Calculated properties

| crystal | symmetry | case | theory | remark | result |
|---|---|---|---|---|---|
| Rb2NaMgF6 | I4/mmm | Cs substituting for Rb, 1 in 6 | PBEsol | - | energy of substitution 0.01 eV |
| monoclinic Pd5Al6 | C2/m | - | PBEsol | doubtful: it relaxed to a cell whose proportions differ from the given one's by over 8% | mean atomic volume 14.8 Å³ per atom |
| orthorhombic Cs2MgBr3Cl | Immm | - | PBEsol | - | mean atomic volume 34.1 Å³ per atom |
| orthorhombic CoNiSi | Pnma | (001) face, 7.0 Å film | HSE06 | doubtful: it includes the strain energy of another functional's geometry | specific surface energy 2.19 J/m2 |
| monoclinic W3VS7Se | Pm | neutral S vacancy (site 1 of 7), 24-atom cell | r2SCAN+D3(BJ) | - | avg. 1NN radial relaxation around the defect (+ outward, − inward) 0.040 Å; maximum host-atom displacement 0.139 Å |
| tetragonal CaRuRhC2 | I-4m2 | (100) face, 11.1 Å film | HSE06 | - | work function Φ 4.75 eV |
| tetragonal KLaNb2O6 | I-42m | (100) face, 8.5 Å film | r2SCAN | - | density of states within about 0.2 eV of the Fermi energy 0.340 states/eV per atom |
| monoclinic Fe5Co3B4 | Cm | - | MS1 | - | density of states within about 0.4 eV of the Fermi energy 0.502 states/eV per atom; spin polarisation near the Fermi level -37.65 %; max. atomic spin moment m_s 2.582 μ_B |
| tetragonal TaIr2Cu | I4/mmm | (100) face, 4.0 Å film | r2SCAN+SOC | - | work function Φ 5.05 eV |
| tetragonal LiCa2NTe | P4/mmm | Pb-for-Li substitution, 1 in 6 | PBEsol | doubtful | energy of substitution 2.51 eV |
| trigonal ordered PtS0.5Se1.5 | P3m1 | - | rev-vdW-DF2 | - | density of states within about 0.4 eV of the Fermi energy 0.278 states/eV per atom |
| PtNi12Sb3 | P4/mmm | Co substituting for Ni (site 5 of 5), 4.17% Co | r2SCAN | doubtful: the cells may be in different spin or electronic states, so their differences needn't come from the stated change | density of states within about 0.4 eV of the Fermi energy 0.893 states/eV per atom |
| hexagonal ZrRhSn | P-62c | Ir-for-Rh substitution (9-fold site), 1 in 12 | PBEsol | - | energy of substitution 0.29 eV |
| orthorhombic Fe5AgPt3Ni | Pmm2 | - | PET-OMat-S (machine-learned potential) | - | bulk elastic modulus 120 GPa |
| rhombohedral Ca7ZnRu2O12 | R32 | - | r2SCAN | - | mean atomic volume 12.5 Å³ per atom |
| Ba3Zr2TiO9 | P-3m1 | - | HISS | - | calculated width of the largest electronic gap close to E_F 4.812 eV; calculated E_LUMO − E_HOMO 4.812 eV |
| triclinic ZnIn3AsTe4 | P1 | Cu-for-Zn substitution, 1 in 4 | HSE06 | doubtful: it includes the strain energy of another functional's geometry | energy of substitution 1.43 eV |
| rhombohedral YSc4N5 | R-3m | - | r2SCAN | - | unit cell dimension a 3.246 Å; cell length c 39.76 Å |
| 1T-NbS2 | P-3m1 | N-for-S substitution, 1 in 18 | rVV10 | - | density of states within about 0.4 eV of the Fermi energy 0.487 states/eV per atom |
| MgHf2Ni2 | - | slab cut parallel to the (100) plane, about 7 Å thick (on the ordered crystal's own axes), with Sc for the outermost Hf | PBEsol | - | density of states within about 0.2 eV of the Fermi energy 0.803 states/eV per atom |
| orthorhombic TaNiGe | Pnma | - | r2SCAN+rVV10 | - | E_form -0.47 eV atom⁻¹ |
| monoclinic LuMn4Al8 | C2/m | Pb-for-Al substitution (14-fold site), 1 in 16 | PBEsol | - | energy of substitution 1.71 eV |
| tetragonal V2PdCu | P4/mmm | - | r2SCAN | - | unit cell dimension a 3.631 Å; cell length c 3.971 Å |
| orthorhombic InGaNAs | Pmc21 | (110) face, 16.4 Å film | HSE06 | - | ionisation energy 5.47 eV |
| tetragonal MgGa2 | I4/mmm | Zn-for-Mg substitution, 1 in 9 | r2SCAN | - | unit cell dimension a 3.011 Å; cell length c 11.99 Å; ⟨d⟩ from the doped site to its 12 NNs 2.933 Å; atomic volume change ΔΩ/Ω_0 -1.110 % |
| rhombohedral Ga4BP5 | R3m | (11-20) face, 7.4 Å film | LDA | - | ionisation energy 5.48 eV |
| cubic Cs2BiF6 | Fm-3m | (111) face, 10.7 Å film | LDA | - | work function Φ 5.94 eV |
| orthorhombic CrZrTaC3 | Imm2 | - | vdW-DF2 | - | density of states within about 0.4 eV of the Fermi energy 0.399 states/eV per atom; spin polarisation near the Fermi level 36.89 %; max. atomic spin moment m_s 2.043 μ_B |
| trigonal PtAgF6 | P-31c | - | HSE06 | - | E_form -1.26 eV atom⁻¹ |
| monoclinic NiAu5 | C2/m | - | r2SCAN | - | E_form 0.06 eV atom⁻¹ |
| orthorhombic RuPdGaAl | Pmmm | neutral Ru-on-Pd antisite, 32-atom cell, from the pure elements | PBEsol | - | E_form 0.26 eV |
| SnGe5 | P21 | neutral H interstitial, 24-atom cell | r2SCAN | - | maximum host-atom displacement 0.635 Å |